Crystal; Symmetry; Case; Method; Remark; Result
polar orthorhombic (Pca21) Hf0.5Zr0.5O2 with La on 12.5% of the cation sites and compensating vacancies on 3.12% of the O sites; -; stress-free, one quasi-random Hf14Zr14La4O62 cell, lowest unconstrained path found for polarization reversal in 32 formula units; HSE06 on r²SCAN+rVV10 geometries; not checked against measurements; polarization switching barrier 72.7 meV per formula unit
gas-phase HI activation by RhCl(CO)2 through oxidative addition to yield RhHClI(CO)2; -; -; r²SCAN-D4//ωB97X-D3(BJ); the same calculation in ωB97M-V missed its lab check on activation energies; enthalpy of the singlet transition state relative to the separated reactants at 298 K -57.0 kJ/mol
wurtzite ZnO alloyed with Be at 25% of the cation sites; -; (0001) film, 0% biaxial strain, one Zn36Be12O48 SQS; HSE06 on r²SCAN+rVV10 geometries; this method missed its lab check; calculated band gap (counting any defect levels) 3.42 eV
gas-phase dissociation Li(MeCp) → Li + MeCp; -; -; B2GP-PLYP-D3(BJ)//ωB97X-D3(BJ); not checked against measurements; bond dissociation energy at 0 K 3.49 eV
MeCHO adsorbed on diamond(100)-(2×1), with one H on each dimer atom; -; intact molecule, surface coverage 0.99 nm^-2; HSE06-D3//r²SCAN+rVV10; not checked against measurements; energy of adsorption, negative when adsorption is favorable -0.24 eV
the reaction SiH3F* → SiH2F* + H* on Ni/Si-terminated NiSi(111); -; -; harmonic transition-state theory on RPBE//rev-vdW-DF2; "no saddle was found on the path; the reactant is unbound in this method, so this means little"; "200 °C forward rate constant, log10(k/s⁻¹) 10.2; 300 °C forward rate constant, log10(k/s⁻¹) 10.6; 400 °C forward rate constant, log10(k/s⁻¹) 11.0"
the reaction CH2CO* + O* → CHCO* + OH* on Co(0001); -; -; RPBE//rev-vdW-DF2; not checked against measurements; ΔE_rxn (species adsorbed separately) -0.22 eV
isolated neutral Sr–Ag diatomic system; -; head-on impact, CM-frame energies, lowest electronic state obtained; scalar-relativistic MP2; not checked against measurements; "distance of closest approach at 1000 eV 0.678 angstrom; distance of closest approach at 3000 eV 0.4777 angstrom"
densified glassy SiO2 with a single Li interstitial; -; q = 0, average of the lowest-energy sites of the cells; PBEsol on r²SCAN geometries; "not checked against measurements; the glass is a bond-switching model; charge or spin leaves the guest in some cells"; "heat of solution relative to bulk Li 0.24 eV; solution energy referenced to the isolated Li atom -1.44 eV"
Ta(CH₃O)₃* → Ta(CH₃O)₂* + CH₃O* on Si-terminated TaSi₂(101̄2); -; -; r²SCAN+rVV10//rev-vdW-DF2; "this method puts whole depositions too far uphill; the surface itself rearranges"; ΔE_rxn (species adsorbed separately) -0.33 eV
corundum (alumina); -; substitutional zinc on the aluminum site, charge 0, spin 1/2, about C1 symmetry, nucleus: O with 4 Al at 1.86 to 1.99 Å, 2.65 Å from the atom with the most spin; HSE06; -; l = 1 component of the spin population in the atom's PAW sphere 0.036 electrons
amorphous In-Ga-Zn-O (In:Ga:Zn = 2:3:1); -; "Ga atom (neighbours O at 1.83, 1.83 and 1.94 Å; nearest metal Ga at 2.75 Å; 1.85 Å from the defect) with the most spin in its sphere at an O vacancy (charge +1; the missing O was bonded to 2 Ga and 1 Zn; nearest metals Ga at 1.8 Å, Ga at 1.8 Å, Zn at 2.7 Å, Ga at 3.5 Å and Zn at 3.5 Å)"; LAK on r²SCAN geometries; "not checked against measurements; a learned potential made the glass; the isotropic part lacks core polarization; this form is never the stable one in HSE06"; "isotropic average Tr(A)/3 of the ⁶⁹Ga hyperfine tensor 815 MHz; smallest-magnitude principal component of the ⁶⁹Ga HFC tensor 747 MHz; ⁶⁹Ga hyperfine principal value (intermediate in magnitude) 755 MHz; principal ⁶⁹Ga hyperfine coupling constant of largest magnitude 943 MHz"
amorphous SiO2 surface bearing 4.1 OH groups per nm²; -; "reaction O-H* + MoCl5 → O-MoCl4* + HCl at a full inhibitor layer of pinacolborane (bound by HBpin + H* → BC6H12O2* + H2; 2.8 per nm²), less one molecule per cell,, supercell area of 1.45 nm²"; r²SCAN+rVV10; "one patch of a glass that a learned potential made; the slab has a lower form"; "Bader atomic charge of the O atom taking part in the reaction, at the transition state -1.38 e; Bader atomic charge of the H atom taking part in the reaction, at the transition state 0.48 e; Bader atomic charge of the Mo atom taking part in the reaction, at the transition state 2.19 e; Bader atomic charge of the Cl atom taking part in the reaction, at the transition state -0.48 e"
amorphous In-Ga-Zn-O (In:Ga:Zn = 2:1:2); -; "O atom (bonded to 1 In and 2 Zn; to 2 In and 1 Zn without the defect; 3.25 Å from the defect) at an O vacancy holding one H (charge -1; as H on metal; the missing O was bonded to 1 In, 1 Ga and 2 Zn; nearest metals Ga at 1.5 Å, In at 1.9 Å, Zn at 2.2 Å, In at 3.0 Å and In at 3.6 Å)"; LAK on r²SCAN geometries; "such values missed their lab check; a learned potential made the glass; metals trap two of the electrons, and in HSE06 such forms are almost never as stable as charge +1"; ¹⁷O NMR quadrupolar coupling parameter C_Q -2.10 MHz
Si dangling bond (backed by two N and one O) near the interface of SiO2 on Si3N4; -; 0.7 Å into the amorphous Si3N4 from interface 2, total charge 0, reaction: Si-H → bare Si + H on a nearby anion; RPBE + transition-state theory with a kT/h prefactor; "one path at one site in one model; more than one step, with one saddle converged; not checked against measurements"; "log10 of the zero-point-energy-corrected forward reaction frequency in Hz (s⁻¹) at 125 °C -11.8; log10 of the zero-point-energy-corrected forward reaction frequency in Hz (s⁻¹) at 400 °C -1.5; log10 k_−1 (k_−1 in s⁻¹, reverse step, ZPE-corrected) at 125 °C -6.4; log10 k_−1 (k_−1 in s⁻¹, reverse step, ZPE-corrected) at 400 °C 1.7"
gas-phase ion-pair dissociation e⁻ + WHCl2 → WHCl⁺ + Cl⁻ + e⁻; -; -; PBE0-D3(BJ)//ωB97X-D3(BJ); not checked against measurements; thermodynamic threshold (T = 0 K) 9.18 eV
InGaZnO4 in the amorphous state; -; "O atom (bonded to 3 In and 1 Ga; 2.88 Å from the defect) at an O vacancy (charge +2; the missing O was bonded to 3 In and 1 Ga; nearest metals Ga at 2.2 Å, In at 2.2 Å, In at 2.3 Å, In at 2.6 Å and Ga at 3.4 Å)"; r2SCAN; "not checked against measurements; a learned potential made the glass; without the cell's charged background, about 0.2 eV higher per unit of positive charge; with the core hole its sign may differ"; "initial-state O 1s core-level binding energy shift relative to the O average in the defect-free film 0.03 eV; O 1s BE shift (initial state only, same atom, defective minus pristine) 0.21 eV"
SiBrCl2 adsorbed on the Si-terminated (112) surface of tetragonal MoSi2; -; -; r²SCAN+rVV10//rev-vdW-DF2; the same calculation in rev-vdW-DF2 missed its lab check; formation energy with HCl(g), SiH4(g), HBr(g) and H2(g) as reference species -3.70 eV
Pca2₁ HfO2 with 6.25% Cr on cation sites, compensated by vacancies on 1.56% of O sites; -; no applied stress, one SQS realization with cell contents Hf30Cr2O63; HSE06; -; "εr^S (static, mean) 20.3; εa at fixed strain (static, long axis) 18.0; ε22^S (static) 21.7; εcc(0) at fixed strain, c being the polar axis 21.2"
the third transition state in the aqueous cleavage of the Si-Si bond of SiH(OSiH3)(SiH3)-SiH3 (a cluster model of silicon's native oxide) by OH⁻; -; "3 further explicit waters, etchant at 1 mol/L, associative path; at this point: H transfer"; B3LYP-D4/C-PCM; -; "r(Si–Si_leaving) 3.980 angstrom; imaginary frequency magnitude 1029 cm⁻¹"
the reaction Al(CH3CH(CH2)CH3)(EtCp)* → Al(EtCp)* + CH3CH(CH2)CH3* on Al/Ir-terminated IrAl(110); -; -; harmonic transition-state theory on optB88-vdW//rev-vdW-DF2; "the same calculation in rev-vdW-DF2 missed its lab check on barriers; a much lower path may exist"; "200 °C forward rate constant, log10(k/s⁻¹) -0.9; 300 °C forward rate constant, log10(k/s⁻¹) 1.8; 400 °C forward rate constant, log10(k/s⁻¹) 3.6; log10 kb (s⁻¹ per site, unit coverages) at 300 °C 1.1"
tetragonal-phase (P4mm) PbZr0.5Ti0.5O3(001) with NbO2-terminated SrNbO3(001) top and bottom contacts shorted together; -; 17 cation planes thick, ending in PbO, ordered alloy, cubic perovskite SrNbO3 strained to fit the film, abrupt single-domain model, planes counted from the interface that the polarization points away from; r²SCAN+rVV10; not checked against measurements; "DOS at the Fermi level in cation layer 13 0.080 per eV per cation; DOS at the Fermi level in cation layer 14 0.73 per eV per cation; DOS at the Fermi level in cation layer 15 0.25 per eV per cation; DOS at the Fermi level in cation layer 16 1.2 per eV per cation; DOS at the Fermi level in cation layer 17 0.40 per eV per cation"
isolated neutral C–Os diatomic system; -; lowest electronic state found, positive when Os carries the partial positive charge; scalar-relativistic r²SCAN; -; "dipole moment with the atoms 1.1 Å apart 0.21 D; dipole moment with the atoms 1.2 Å apart 0.93 D; dipole moment with the atoms 1.3 Å apart 1.57 D; dipole moment with the atoms 1.4 Å apart 2.09 D; dipole moment with the atoms 1.5 Å apart 2.50 D"
Ru impurity in the Σ5 (001) twist GB of bcc Mo; -; substitutional at the most compressed Mo site, one solute per 0.99 nm²; r2SCAN; this method missed its lab check; ΔE_seg (bulk Mo substitutional reference, negative = exothermic segregation) -0.75 eV
NH2 adsorbed on Rh(111) precovered with 3.0 CH2CHCH2 per nm²; -; 1.01 nm² cell; rev-vdW-DF2; -; "net charge of the adsorbed species by Bader analysis -0.27 e; adsorption-induced work function change -0.18 eV; maximum harmonic vibrational wavenumber of the adsorbate 3407 cm⁻¹"
bare W(110); -; "reaction [C4H9N]H* + Hf(NMe2)4 → [C4H9N]Hf(NMe2)3* + HNMe2 (Hf(NMe2)4 = tetrakis(dimethylamido)hafnium) at a full inhibitor layer of butylamine (bound by BuNH2 → C4H10N* + ½ H2; 6.1 per nm²), less one molecule per cell,, 1.48 nm² cell"; rev-vdW-DF2//r²SCAN+rVV10; "not checked against measurements; from a constrained structure, not a true saddle"; "transition-state energy relative to the separated reactants 6.94 eV; activation barrier from the adsorbed state 7.46 eV"
*CH3 → *CH2 + *H on the Al/Sc-terminated Al3Sc(111) facet; -; -; RPBE//rev-vdW-DF2; -; activation barrier relative to the adsorbed reactant 1.11 eV
(Zn, F) co-doped rutile TiO2 with 1 Zn replacing Ti and 2 F replacing O in 8 formula units; -; lowest arrangement found, stress-free, space group C2/m, the ideal rutile cell's axes a ≤ b, single domain at 0 K and fixed strain; LDA; "the same calculation in r2SCAN+rVV10 missed its lab check; undoped rutile TiO2 comes out much too soft"; "minimum eigenvalue of the total (electronic + ionic) dielectric tensor 44.6; intermediate principal value of the static permittivity tensor 96.6; highest principal value of the static permittivity tensor 124"
dissociative electron attachment to gas-phase SnBrI3 yielding Br⁻ and SnI3; -; -; ωB97M-V//ωB97X-D3(BJ); not checked against measurements; thermodynamic threshold (T = 0 K) -0.42 eV
zinc-blende cadmium sulfide; F-43m, No. 216; phosphorus in an interstitial position, μi = μi(pure element) for every species; r²SCAN with HSE06 band edges; "a lower state may be missing; not checked against measurements"; "defect formation energy E^f for a mid-gap Fermi level 2.58 eV; equilibrium charge state for a mid-gap Fermi level 1 e"
slab of Si(001) with an otherwise unterminated 2×1 surface; -; band of the Sn-H stretch of SnH bonded to three Si (one mode per cell) at the reacting site before the step Cl* + H* → HCl(g) (at neighbouring atoms of two dimers in one row (Si-Cl and Sn-H)), simulation cell of 2.4 nm²; r²SCAN+rVV10; "not checked against measurements; this method's intensities are noisy on Si and Ge, and weak ones by twofold or more"; IR intensity per cell from the dynamic dipole normal to the surface 32 km/mol
model native oxide of Mo: a-MoO3, 4.1 OH nm⁻²; -; 3-hexyne adsorbed, supercell area of 1.46 nm²; HSE06-D3(BJ)//r²SCAN+rVV10; "not checked against measurements; one patch of a glass that a learned potential made"; molecular ΔE_ads (negative for binding) -0.68 eV